| Compound | Space group | Case | Method | Remark | Result |
|---|---|---|---|---|---|
| bixbyite In2O3 | Ia-3 | Co on In's site, S6-symmetric In site, neutral, 1e20 defects/cm³ | HSE06 (partly with r2SCAN force constants) + T-matrix and Boltzmann transport | the same calculation in r2SCAN missed its lab check | mean phonon-defect scattering rate at 0.5 THz (force-constant perturbation only) 0.0080 ns⁻¹; mean phonon-defect scattering rate at 1 THz (force-constant perturbation only) 0.10 ns⁻¹; mean phonon-defect scattering rate at 1.5 THz (force-constant perturbation only) 0.47 ns⁻¹; mean phonon-defect scattering rate at 2 THz (force-constant perturbation only) 1.6 ns⁻¹; mean phonon-defect scattering rate at 3 THz (force-constant perturbation only) 19 ns⁻¹; mean phonon-defect scattering rate at 4 THz (force-constant perturbation only) 31 ns⁻¹ |
| bromellite (beryllia) | - | C replacing Be (C_Be), 1E20 defects/cm3 of charge -4, C shifted off its lattice site (interstitial-like, adjacent vacancy), phonon scattering by carriers not included | PBEsol (partly with r2SCAN force constants) + T-matrix and Boltzmann transport | the same calculation in r2SCAN missed its lab check on dopants that give free carriers; the defect's scattering is probably a little low | mean phonon-defect scattering rate at 3 THz (force-constant perturbation only) 14 ns⁻¹; mean phonon-defect scattering rate at 4 THz (force-constant perturbation only) 68 ns⁻¹; mean phonon-defect scattering rate at 6 THz (force-constant perturbation only) 280 ns⁻¹; mean phonon-defect scattering rate at 8 THz (force-constant perturbation only) 310 ns⁻¹; mean phonon-defect scattering rate at 12 THz (force-constant perturbation only) 280 ns⁻¹; mean phonon-defect scattering rate at 16 THz (force-constant perturbation only) 340 ns⁻¹ |
| cubic diamond (carbon) | - | Al at an interstitial site (Al_i), charge state +2, 1 unpaired electron, free-carrier scattering neglected, defect concentration 1 × 10²⁰ cm⁻³ | PBEsol (partly with r2SCAN force constants) + T-matrix and Boltzmann transport | the same calculation in r2SCAN missed its lab check on dopants that give free carriers; leaves out scattering by the defect's spin or reorientation; from a small supercell, whose images affect the defect strongly | mean phonon-defect scattering rate at 4 THz (force-constant perturbation only) 0.81 ns⁻¹; mean phonon-defect scattering rate at 6 THz (force-constant perturbation only) 4.8 ns⁻¹; mean phonon-defect scattering rate at 8 THz (force-constant perturbation only) 19 ns⁻¹; mean phonon-defect scattering rate at 12 THz (force-constant perturbation only) 140 ns⁻¹; mean phonon-defect scattering rate at 16 THz (force-constant perturbation only) 220 ns⁻¹; mean phonon-defect scattering rate at 24 THz (force-constant perturbation only) 220 ns⁻¹ |
| monoclinic gallia | - | H at an interstitial site (H_i), charge state +1, free-carrier scattering neglected, defect concentration 1 × 10²⁰ cm⁻³ | r2SCAN + T-matrix and Boltzmann transport | this method missed its lab check on dopants that give free carriers; the defect's scattering is probably a little low; the longest shear waves are probably too slow | mean phonon-defect scattering rate at 1 THz (force-constant perturbation only) 0.071 ns⁻¹ |
| argutite (germanium oxide) | - | Cl replacing O (Cl_O), charge state +1, free-carrier scattering neglected, defect concentration 1 × 10²⁰ cm⁻³ | r2SCAN + T-matrix and Boltzmann transport | this method missed its lab check on dopants that give free carriers; the defect's scattering is probably a little low; rough, as an atom is too loosely held to be harmonic | mean phonon-defect scattering rate at 1.5 THz (force-constant perturbation only) 3.1 ns⁻¹; mean phonon-defect scattering rate at 2 THz (force-constant perturbation only) 11 ns⁻¹; mean phonon-defect scattering rate at 3 THz (force-constant perturbation only) 130 ns⁻¹; mean phonon-defect scattering rate at 4 THz (force-constant perturbation only) 17 ns⁻¹; mean phonon-defect scattering rate at 6 THz (force-constant perturbation only) 59 ns⁻¹; mean phonon-defect scattering rate at 8 THz (force-constant perturbation only) 53 ns⁻¹ |
| c-boron nitride | - | Si at an interstitial site (Si_i), neutral, defect concentration 1 × 10²⁰ cm⁻³ | HSE06 (partly with r2SCAN force constants) + T-matrix and Boltzmann transport | the same calculation in r2SCAN missed its lab check; from a small supercell, whose images affect the defect strongly | mean phonon-defect scattering rate at 3 THz (force-constant perturbation only) 7.3 ns⁻¹; mean phonon-defect scattering rate at 4 THz (force-constant perturbation only) 44 ns⁻¹; mean phonon-defect scattering rate at 6 THz (force-constant perturbation only) 430 ns⁻¹; mean phonon-defect scattering rate at 8 THz (force-constant perturbation only) 130 ns⁻¹; mean phonon-defect scattering rate at 12 THz (force-constant perturbation only) 150 ns⁻¹; mean phonon-defect scattering rate at 16 THz (force-constant perturbation only) 190 ns⁻¹ |
| 4H-SiC | P63mc | Ru on C's site, 4H polytype, quasi-cubic (k) C site, neutral, 1e20 defects/cm³ | r2SCAN + T-matrix and Boltzmann transport | this method missed its lab check | mean phonon-defect scattering rate at 2 THz (force-constant perturbation only) 0.17 ns⁻¹; mean phonon-defect scattering rate at 3 THz (force-constant perturbation only) 1.1 ns⁻¹; mean phonon-defect scattering rate at 4 THz (force-constant perturbation only) 92 ns⁻¹; mean phonon-defect scattering rate at 6 THz (force-constant perturbation only) 180 ns⁻¹; mean phonon-defect scattering rate at 8 THz (force-constant perturbation only) 120 ns⁻¹; mean phonon-defect scattering rate at 12 THz (force-constant perturbation only) 120 ns⁻¹ |
| zinc-blende aluminum arsenide | F-43m, no. 216 | Zn replacing Al (Zn_Al), charge state -1, free-carrier scattering neglected, defect concentration 1 × 10²⁰ cm⁻³ | PBEsol (partly with r2SCAN force constants) + T-matrix and Boltzmann transport | the same calculation in r2SCAN missed its lab check on dopants that give free carriers; the defect's scattering is probably a little low | mean phonon-defect scattering rate at 0.5 THz (force-constant perturbation only) 0.0017 ns⁻¹; mean phonon-defect scattering rate at 1 THz (force-constant perturbation only) 0.029 ns⁻¹; mean phonon-defect scattering rate at 1.5 THz (force-constant perturbation only) 0.24 ns⁻¹; mean phonon-defect scattering rate at 2 THz (force-constant perturbation only) 3.0 ns⁻¹; mean phonon-defect scattering rate at 3 THz (force-constant perturbation only) 18 ns⁻¹; mean phonon-defect scattering rate at 4 THz (force-constant perturbation only) 18 ns⁻¹ |
| diamond cubic silicon | Fd-3m, no. 227 | substitutional Ta impurity (Ta_Si), 1 × 10^20 defects per cm^3, each with charge -1 and 2 unpaired electrons, no phonon scattering by free carriers | HSE06 (partly with r2SCAN force constants) + T-matrix and Boltzmann transport | the same calculation in r2SCAN missed its lab check on dopants that give free carriers; leaves out scattering by the defect's spin or reorientation; from a small supercell, whose images affect the defect strongly | mean phonon-defect scattering rate at 1 THz (force-constant perturbation only) 0.20 ns⁻¹; mean phonon-defect scattering rate at 1.5 THz (force-constant perturbation only) 1.1 ns⁻¹; mean phonon-defect scattering rate at 2 THz (force-constant perturbation only) 4.1 ns⁻¹; mean phonon-defect scattering rate at 3 THz (force-constant perturbation only) 53 ns⁻¹; mean phonon-defect scattering rate at 4 THz (force-constant perturbation only) 230 ns⁻¹; mean phonon-defect scattering rate at 6 THz (force-constant perturbation only) 110 ns⁻¹ |
| wurtzite gallium(III) nitride | - | B replacing Ga (B_Ga), neutral, defect concentration 1 × 10²⁰ cm⁻³ | HSE06 (partly with r2SCAN force constants) + T-matrix and Boltzmann transport | the same calculation in r2SCAN missed its lab check; from a small supercell, whose images affect the defect strongly | mean phonon-defect scattering rate at 1 THz (force-constant perturbation only) 0.017 ns⁻¹; mean phonon-defect scattering rate at 1.5 THz (force-constant perturbation only) 0.088 ns⁻¹; mean phonon-defect scattering rate at 2 THz (force-constant perturbation only) 0.30 ns⁻¹; mean phonon-defect scattering rate at 3 THz (force-constant perturbation only) 1.9 ns⁻¹; mean phonon-defect scattering rate at 4 THz (force-constant perturbation only) 8.4 ns⁻¹; mean phonon-defect scattering rate at 6 THz (force-constant perturbation only) 39 ns⁻¹ |
| β-silicon nitride | - | O at an interstitial site (O_i), neutral, defect concentration 1 × 10²⁰ cm⁻³ | r2SCAN + T-matrix and Boltzmann transport | this method missed its lab check; this method makes the pure crystal's conductivity far too high | mean phonon-defect scattering rate at 2 THz (force-constant perturbation only) 0.11 ns⁻¹; mean phonon-defect scattering rate at 3 THz (force-constant perturbation only) 2.6 ns⁻¹; mean phonon-defect scattering rate at 4 THz (force-constant perturbation only) 2.0 ns⁻¹; mean phonon-defect scattering rate at 6 THz (force-constant perturbation only) 15 ns⁻¹; mean phonon-defect scattering rate at 8 THz (force-constant perturbation only) 44 ns⁻¹; mean phonon-defect scattering rate at 12 THz (force-constant perturbation only) 57 ns⁻¹ |
| wurtzite aluminum nitride | P6_3mc, no. 186 | Zn replacing Al (Zn_Al), charge state -1, free-carrier scattering neglected, defect concentration 1 × 10²⁰ cm⁻³ | r2SCAN + T-matrix and Boltzmann transport | this method missed its lab check on dopants that give free carriers; the defect's scattering is probably a little low | mean phonon-defect scattering rate at 2 THz (force-constant perturbation only) 0.073 ns⁻¹; mean phonon-defect scattering rate at 3 THz (force-constant perturbation only) 0.39 ns⁻¹; mean phonon-defect scattering rate at 4 THz (force-constant perturbation only) 1.4 ns⁻¹; mean phonon-defect scattering rate at 6 THz (force-constant perturbation only) 22 ns⁻¹; mean phonon-defect scattering rate at 8 THz (force-constant perturbation only) 70 ns⁻¹; mean phonon-defect scattering rate at 12 THz (force-constant perturbation only) 63 ns⁻¹ |
| zinc-blende aluminium phosphide | F-43m, no. 216 | As replacing Al (As_Al), neutral, defect concentration 1 × 10²⁰ cm⁻³ | HSE06 (partly with r2SCAN force constants) + T-matrix and Boltzmann transport | the same calculation in r2SCAN missed its lab check; from a small supercell, whose images affect the defect strongly | mean phonon-defect scattering rate at 1 THz (force-constant perturbation only) 1.3 ns⁻¹; mean phonon-defect scattering rate at 1.5 THz (force-constant perturbation only) 9.3 ns⁻¹; mean phonon-defect scattering rate at 2 THz (force-constant perturbation only) 56 ns⁻¹; mean phonon-defect scattering rate at 3 THz (force-constant perturbation only) 240 ns⁻¹; mean phonon-defect scattering rate at 4 THz (force-constant perturbation only) 100 ns⁻¹; mean phonon-defect scattering rate at 6 THz (force-constant perturbation only) 47 ns⁻¹ |
| diamond-cubic Ge | Fd-3m | Ti on Ge's site, neutral, 1e20 defects/cm³ | PBEsol (partly with r2SCAN force constants) + T-matrix and Boltzmann transport | the same calculation in r2SCAN missed its lab check; from a small supercell, whose images affect the defect strongly; the host's gap nearly or wholly closes in this functional | mean phonon-defect scattering rate at 0.5 THz (force-constant perturbation only) 0.27 ns⁻¹; mean phonon-defect scattering rate at 1 THz (force-constant perturbation only) 6.9 ns⁻¹; mean phonon-defect scattering rate at 1.5 THz (force-constant perturbation only) 170 ns⁻¹; mean phonon-defect scattering rate at 2 THz (force-constant perturbation only) 120 ns⁻¹; mean phonon-defect scattering rate at 3 THz (force-constant perturbation only) 69 ns⁻¹; mean phonon-defect scattering rate at 4 THz (force-constant perturbation only) 7.2 ns⁻¹ |
| B1 magnesia | - | Sr replacing Mg (Sr_Mg), neutral, defect concentration 1 × 10²⁰ cm⁻³ | r2SCAN + T-matrix and Boltzmann transport | this method missed its lab check | mean phonon-defect scattering rate at 2 THz (force-constant perturbation only) 0.32 ns⁻¹; mean phonon-defect scattering rate at 3 THz (force-constant perturbation only) 1.6 ns⁻¹; mean phonon-defect scattering rate at 4 THz (force-constant perturbation only) 5.2 ns⁻¹; mean phonon-defect scattering rate at 6 THz (force-constant perturbation only) 36 ns⁻¹; mean phonon-defect scattering rate at 8 THz (force-constant perturbation only) 110 ns⁻¹; mean phonon-defect scattering rate at 12 THz (force-constant perturbation only) 180 ns⁻¹ |
| wurtzite zinc(II) oxide | P6_3mc, no. 186 | Hf replacing Zn (Hf_Zn), charge state +2, free-carrier scattering neglected, defect concentration 1 × 10²⁰ cm⁻³ | HSE06 (partly with r2SCAN force constants) + T-matrix and Boltzmann transport | the same calculation in r2SCAN missed its lab check on dopants that give free carriers; the defect's scattering is probably a little low; the change in the bonds probably reaches beyond the atoms calculated; the longest shear waves are probably too slow | mean phonon-defect scattering rate at 0.5 THz (force-constant perturbation only) 0.38 ns⁻¹; mean phonon-defect scattering rate at 1 THz (force-constant perturbation only) 4.3 ns⁻¹ |
| rutile SnO2 | P42/mnm | interstitial H, charge +1, no free-carrier scattering, 1e20 defects/cm³ | r2SCAN + T-matrix and Boltzmann transport | this method missed its lab check on dopants that give free carriers; the defect's scattering is probably a little low | mean phonon-defect scattering rate at 1.5 THz (force-constant perturbation only) 0.27 ns⁻¹; mean phonon-defect scattering rate at 2 THz (force-constant perturbation only) 1.0 ns⁻¹; mean phonon-defect scattering rate at 3 THz (force-constant perturbation only) 12 ns⁻¹; mean phonon-defect scattering rate at 4 THz (force-constant perturbation only) 22 ns⁻¹; mean phonon-defect scattering rate at 6 THz (force-constant perturbation only) 30 ns⁻¹; mean phonon-defect scattering rate at 8 THz (force-constant perturbation only) 42 ns⁻¹ |
| zinc-blende indium(III) arsenide | - | S replacing As (S_As), charge state +1, free-carrier scattering neglected, defect concentration 1 × 10²⁰ cm⁻³ | HSE06 (partly with r2SCAN force constants) + T-matrix and Boltzmann transport | the same calculation in r2SCAN missed its lab check on dopants that give free carriers; the defect's scattering is probably a little low | mean phonon-defect scattering rate at 0.5 THz (force-constant perturbation only) 0.0045 ns⁻¹; mean phonon-defect scattering rate at 1 THz (force-constant perturbation only) 0.25 ns⁻¹; mean phonon-defect scattering rate at 1.5 THz (force-constant perturbation only) 5.1 ns⁻¹; mean phonon-defect scattering rate at 2 THz (force-constant perturbation only) 10 ns⁻¹ |
| cubic gallium(III) arsenide | - | Fe at an interstitial site (Fe_i), charge q = 0, 2S = 2, n_def = 1×10²⁰ cm⁻³ | PBEsol (partly with r2SCAN force constants) + T-matrix and Boltzmann transport | the same calculation in r2SCAN missed its lab check; leaves out scattering by the defect's spin or reorientation | mean phonon-defect scattering rate at 0.5 THz (force-constant perturbation only) 0.054 ns⁻¹; mean phonon-defect scattering rate at 1 THz (force-constant perturbation only) 1.2 ns⁻¹; mean phonon-defect scattering rate at 1.5 THz (force-constant perturbation only) 19 ns⁻¹; mean phonon-defect scattering rate at 2 THz (force-constant perturbation only) 69 ns⁻¹; mean phonon-defect scattering rate at 3 THz (force-constant perturbation only) 44 ns⁻¹; mean phonon-defect scattering rate at 4 THz (force-constant perturbation only) 8.1 ns⁻¹ |
| alpha-Al2O3 | R-3c | K on Al's site, charge -2, K relaxed off the site, no free-carrier scattering, 1e20 defects/cm³ | PBEsol (partly with r2SCAN force constants) + T-matrix and Boltzmann transport | the same calculation in r2SCAN missed its lab check on dopants that give free carriers; the defect's scattering is probably a little low | mean phonon-defect scattering rate at 2 THz (force-constant perturbation only) 1.1 ns⁻¹; mean phonon-defect scattering rate at 3 THz (force-constant perturbation only) 5.9 ns⁻¹; mean phonon-defect scattering rate at 4 THz (force-constant perturbation only) 26 ns⁻¹; mean phonon-defect scattering rate at 6 THz (force-constant perturbation only) 170 ns⁻¹; mean phonon-defect scattering rate at 8 THz (force-constant perturbation only) 170 ns⁻¹; mean phonon-defect scattering rate at 12 THz (force-constant perturbation only) 230 ns⁻¹ |
| zinc-blende BP | F-43m | C on P's site, charge -1, no free-carrier scattering, 1e20 defects/cm³ | PBEsol (partly with r2SCAN force constants) + T-matrix and Boltzmann transport | the same calculation in r2SCAN missed its lab check on dopants that give free carriers; from a small supercell, whose images affect the defect strongly | mean phonon-defect scattering rate at 1.5 THz (force-constant perturbation only) 0.0010 ns⁻¹; mean phonon-defect scattering rate at 2 THz (force-constant perturbation only) 0.0044 ns⁻¹; mean phonon-defect scattering rate at 3 THz (force-constant perturbation only) 0.040 ns⁻¹; mean phonon-defect scattering rate at 4 THz (force-constant perturbation only) 0.20 ns⁻¹; mean phonon-defect scattering rate at 6 THz (force-constant perturbation only) 2.1 ns⁻¹; mean phonon-defect scattering rate at 8 THz (force-constant perturbation only) 9.5 ns⁻¹ |
| zinc-blende GeSi | F-43m | B on Ge's site, ordered model, charge -1, no free-carrier scattering, 1e20 defects/cm³ | HSE06 (partly with r2SCAN force constants) + T-matrix and Boltzmann transport | the same calculation in r2SCAN missed its lab check on dopants that give free carriers; the real, disordered material conducts heat much less well | mean phonon-defect scattering rate at 0.5 THz (force-constant perturbation only) 0.0011 ns⁻¹; mean phonon-defect scattering rate at 1 THz (force-constant perturbation only) 0.020 ns⁻¹; mean phonon-defect scattering rate at 1.5 THz (force-constant perturbation only) 0.14 ns⁻¹; mean phonon-defect scattering rate at 2 THz (force-constant perturbation only) 0.71 ns⁻¹; mean phonon-defect scattering rate at 3 THz (force-constant perturbation only) 15 ns⁻¹; mean phonon-defect scattering rate at 4 THz (force-constant perturbation only) 42 ns⁻¹ |
| zinc-blende indium(III) phosphide | F-43m, no. 216 | B replacing P (B_P), charge state -2, free-carrier scattering neglected, defect concentration 1 × 10²⁰ cm⁻³ | r2SCAN + T-matrix and Boltzmann transport | this method missed its lab check on dopants that give free carriers; the defect's scattering is probably a little low | mean phonon-defect scattering rate at 0.5 THz (force-constant perturbation only) 0.0047 ns⁻¹; mean phonon-defect scattering rate at 1 THz (force-constant perturbation only) 0.17 ns⁻¹; mean phonon-defect scattering rate at 1.5 THz (force-constant perturbation only) 6.6 ns⁻¹; mean phonon-defect scattering rate at 2 THz (force-constant perturbation only) 41 ns⁻¹; mean phonon-defect scattering rate at 3 THz (force-constant perturbation only) 32 ns⁻¹ |
| ZnInGaO4 | R3m | Y on In's site, ordered model, neutral, 1e20 defects/cm³ | PBEsol (partly with r2SCAN force constants) + T-matrix and Boltzmann transport | the same calculation in r2SCAN missed its lab check; the real, disordered material conducts heat much less well | mean phonon-defect scattering rate at 0.5 THz (force-constant perturbation only) 0.0020 ns⁻¹; mean phonon-defect scattering rate at 1 THz (force-constant perturbation only) 0.030 ns⁻¹; mean phonon-defect scattering rate at 1.5 THz (force-constant perturbation only) 0.14 ns⁻¹; mean phonon-defect scattering rate at 2 THz (force-constant perturbation only) 1.6 ns⁻¹; mean phonon-defect scattering rate at 3 THz (force-constant perturbation only) 8.6 ns⁻¹; mean phonon-defect scattering rate at 4 THz (force-constant perturbation only) 16 ns⁻¹ |
| cubic BAs | F-43m | P on B's site, charge +2, no free-carrier scattering, 1e20 defects/cm³ | r2SCAN + T-matrix and Boltzmann transport | this method missed its lab check on dopants that give free carriers | mean phonon-defect scattering rate at 1.5 THz (force-constant perturbation only) 0.045 ns⁻¹; mean phonon-defect scattering rate at 2 THz (force-constant perturbation only) 0.17 ns⁻¹; mean phonon-defect scattering rate at 3 THz (force-constant perturbation only) 1.4 ns⁻¹; mean phonon-defect scattering rate at 4 THz (force-constant perturbation only) 13 ns⁻¹; mean phonon-defect scattering rate at 6 THz (force-constant perturbation only) 35 ns⁻¹; mean phonon-defect scattering rate at 8 THz (force-constant perturbation only) 14 ns⁻¹ |